beta-lithium metatitanate, -1% biaxial strain in the (100) plane by DFT-PBE -> electron effective mass m* 1.75 m_0
MoSn₂ in P6₂22, No. 180 by DFT-PBEsol -> ρ_calc 9.649 g cm⁻³, mean nearest-neighbour distance 2.881 Å, a 5.178 Å, c 7.412 Å, mean bond length between the Sn site and its 10 nearest neighbours 2.950 Å
CsPbF₂I in Pmmm, No. 47 by DFT-PBE -> electron effective mass m* 0.49 m_0
ordered ZnSe₀.₅Te₀.₅ in P3m1, No. 156, +1.5% shear strain between [1-100] and [0001] by MACE-MPA-0 (machine-learned potential) -> softest optical mode frequency at q = 0 (negative if unstable) 45.80 cm^-1
ordered In₀.₂₅Ga₀.₇₅Sb in R3m, No. 160 by DFT-PBE (remark: doubtful) -> shear modulus (VRH average) 22.12 GPa, Young's modulus E in the Hill approximation 56.41 GPa, elastic stiffness c11 70.71 GPa, elastic stiffness c12 29.68 GPa, elastic stiffness c13 22.40 GPa, elastic stiffness c33 85.73 GPa
TaNb2P3 in Cm by PET-OMat-S (machine-learned potential) -> cell volume per atom 16.1 Å³ per atom
Pb3Cr2Ge4O14 in P1 by PBE+U -> ΔEf -1.91 eV/atom
TaSiC2 in P63mc by PW91 -> density of states N(E) averaged over approximately EF ± 0.2 eV 0.372 states/eV per atom
In4GaP5 in Cm, +3% biaxial strain in the (010) plane by DFT (LDA) -> E_strained − E_unstrained 18.74 meV atom⁻¹, mean in-plane stress σ∥ (positive = tensile) 4.149 GPa
molybdenum diselenide in Pa-3, No. 205, on the lattice of RuSe2 by DFT-PBEsol -> density of states N(E) averaged over approximately EF ± 0.4 eV 0.864 states/eV per atom, spin polarisation in the vicinity of the Fermi level 1.16 %, maximum site-projected spin moment 0.779 μ_B
TiYAl₂O₆ in P-3m1, No. 164 by DFT-r2SCAN -> density of states N(E) averaged over approximately EF ± 0.2 eV 0.249 states/eV per atom, spin polarisation in the vicinity of the Fermi level 100 %, maximum site-projected spin moment 0.891 μ_B
TiVO₄ in Imm2, No. 44 by DFT-PBE -> density of states N(E) averaged over approximately EF ± 0.2 eV 0.465 states/eV per atom, maximum site-projected spin moment 0.977 μ_B, energy per atom referenced to the P2 structure 0.54 meV atom⁻¹
SbInSe2Te, sheet, +0.5% biaxial strain in its plane by revPBE+D3(BJ) -> E_strained − E_unstrained 0.342 meV atom⁻¹, average in-plane stress (tensile positive) 0.430 N/m
ordered Ge₀.₂₅Si₀.₇₅ in P3m1, No. 156, -2.4% biaxial strain in the (0001) plane by DFT-PBE -> strain perpendicular to the (0001) plane 0.761 %
copper(II) oxide in P4₂/mmc, No. 131 by MACE-MPA-0 (machine-learned potential) -> ΔEf -0.72 eV/atom [experiment: CuO (monoclinic, C2/c): formation enthalpy -155.2 kJ/mol, or -0.8043 eV/atom (298 K)]
Ni₆SbTe₂ in I4mm, No. 107, +2% biaxial strain in the (110) plane by DFT (LDA) -> strain perpendicular to the (110) plane -2.148 %
4H-silicon carbide, at 2.5 GPa by DFT-r2SCAN -> calculated VBM–CBM gap 2.62 eV [experiment: SiC (4H, P63mc) at ambient pressure: band gap 3.26 eV (below 5 K)]
antifluorite Na2Se in Fm-3m, -1% biaxial strain in the (110) plane by DFT-PBEsol -> ρ_calc 2.721 g cm⁻³, mean nearest-neighbour distance 2.904 Å, minimum first-shell distance around Na 2.904 Å, longest Na–X distance (X = first-shell neighbor) 2.926 Å, strain perpendicular to the (110) plane 0.666 % [experiment: unstrained Na2Se (fluorite, Fm-3m): density 2.61 g/cm³ (X-ray)]
ordered W₀.₅Mo₀.₅O₂ in P-6m2, No. 187 by PBE+D3(BJ) -> ΔEf -1.89 eV/atom
pyrochlore calcium pyrotantalate, +0.75% biaxial strain in the (111) plane by DFT-PBEsol -> a 10.46 Å, ρ_calc 6.428 g cm⁻³, mean nearest-neighbour distance 2.054 Å, minimum first-shell distance around O 1.971 Å, longest O–X distance (X = first-shell neighbor) 2.268 Å, strain perpendicular to the (111) plane -0.399 % [experiment: unstrained Ca2Ta2O7 (pyrochlore, Fd-3m): a = 10.42 Å]
ZrNb2CN2 in P3m1 by DFT-PBEsol -> bulk modulus B0 301 GPa
Sn₂ZnSe₃ in P-3m1, No. 164 by DFT-PBE -> ΔEf -0.39 eV/atom
Fe₂GaP in P2₁, No. 4 by DFT-PBEsol -> ΔEf -0.40 eV/atom
MgZnSSe in P3m1, No. 156 by HSE06@PBE -> calculated VBM–CBM gap 2.93 eV